DFT results

[r²SCAN+rVV10] amorphous hafnium lanthanum silicon oxynitride (La/(Hf+La+Si) = 0.39, Si/(Hf+La+Si) = 0.11, N/(N+O) = 0.13) (remark: a learned potential made the glass; this method failed its lab check; its conductivities tend to be low): Allen-Feldman thermal conductivity at 300 K = 0.706 W/(m K), thermal diffusivity at 300 K = 0.315 mm²/s
[r²SCAN+rVV10] amorphous Si0.7Ca0.3O1.7 (remark: a learned potential made the glass; this method failed its lab check; its conductivities tend to be low): Allen-Feldman thermal conductivity at 300 K = 0.800 W/(m K), thermal diffusivity at 300 K = 0.426 mm²/s
[r²SCAN+rVV10] amorphous C-H-Si (34 at.% H and 31 at.% Si, balance C, 1.958 g/cm3) (remark: a learned potential made the glass; this method failed its lab check; its conductivities tend to be low): Allen-Feldman thermal conductivity at 300 K = 0.737 W/(m K), thermal diffusivity at 300 K = 0.422 mm²/s
[r²SCAN+rVV10] amorphous Si82Al18 oxynitride with 67% N (remark: a learned potential made the glass; this method failed its lab check; its conductivities tend to be low): Allen-Feldman thermal conductivity at 300 K = 1.34 W/(m K), thermal diffusivity at 300 K = 0.639 mm²/s
[r²SCAN+rVV10] amorphous aluminum silicon oxynitride (Si/(Al+Si) = 0.35, N/(N+O) = 0.18) (remark: a learned potential made the glass; this method failed its lab check; its conductivities tend to be low): Allen-Feldman thermal conductivity at 300 K = 1.28 W/(m K), thermal diffusivity at 300 K = 0.566 mm²/s
[r²SCAN+rVV10] amorphous Ag0.15Sb0.21Te0.56Se0.08 (remark: a learned potential made the glass; this method failed its lab check; its conductivities tend to be low): Allen-Feldman thermal conductivity at 300 K = 0.174 W/(m K), thermal diffusivity at 300 K = 0.135 mm²/s
[r²SCAN+rVV10] amorphous Al0.72Zr0.28O1.64 (remark: a learned potential made the glass; this method failed its lab check; its conductivities tend to be low): Allen-Feldman thermal conductivity at 300 K = 1.22 W/(m K), thermal diffusivity at 300 K = 0.495 mm²/s
[r²SCAN+rVV10] amorphous In0.84Sn0.06Ga0.05Zn0.05O1.51 (remark: a learned potential made the glass; this method failed its lab check; its conductivities tend to be low): Allen-Feldman thermal conductivity at 300 K = 0.800 W/(m K), thermal diffusivity at 300 K = 0.320 mm²/s
[r²SCAN+rVV10] amorphous Hf0.49Si0.26La0.25O1.875 (remark: a learned potential made the glass; this method failed its lab check; its conductivities tend to be low): Allen-Feldman thermal conductivity at 300 K = 0.669 W/(m K), thermal diffusivity at 300 K = 0.298 mm²/s
[r²SCAN+rVV10] amorphous Zn0.42Ge0.3W0.2In0.08O1.74 (remark: a learned potential made the glass; this method failed its lab check; its conductivities tend to be low): Allen-Feldman thermal conductivity at 300 K = 0.603 W/(m K), thermal diffusivity at 300 K = 0.261 mm²/s
[r²SCAN+rVV10] amorphous Ta0.84Hf0.16O2.42 (remark: a learned potential made the glass; this method failed its lab check; its conductivities tend to be low): Allen-Feldman thermal conductivity at 300 K = 0.701 W/(m K), thermal diffusivity at 300 K = 0.311 mm²/s
[r²SCAN+rVV10] amorphous silicon calcium oxynitride (Ca/(Si+Ca) = 0.11, N/(N+O) = 0.59) (remark: a learned potential made the glass; this method failed its lab check; its conductivities tend to be low): Allen-Feldman thermal conductivity at 300 K = 1.11 W/(m K), thermal diffusivity at 300 K = 0.554 mm²/s